Simulation summary

With ωB97X-D3(BJ), we obtain for the homogeneous gas reaction of Rh(CH2CHCH2)(CO)2 with N2O yielding RhO(CH2CHCH2)(CO)2 and N2 by transfer of an oxygen atom (remark: a species has a lower, rearranged form) a length of the newly formed Rh–O bond in the first product of 1.80 Å, a Rh–O Mayer bond order in the first product (new bond) of 1.38 and a Hirshfeld charge of Rh in the first product of 0.34 e. With ωB97X-D3(BJ), we obtain for the reactant complex of the gas-phase protolysis Rh(hfac)(CO)2 + (CH3)3CNH2 → Rh((CH3)3CNH)(CO)2 + Hhfac (singlet; Hhfac: hexafluoroacetylacetone (enol), hfac: hexafluoroacetylacetonate) an interatomic distance R(Rh-O) for the bond cleaved during the reaction of 2.05 Å, a Mayer bond order of the Rh–O bond broken in the reaction of 0.31, an interatomic distance R(H-N) for the bond cleaved during the reaction of 1.03 Å, a Mayer bond order of the H–N bond broken in the reaction of 0.93, a r(Rh–N) for the bond made in the reaction of 2.12 Å and a Rh–N Mayer BO (bond made in the reaction) of 0.46.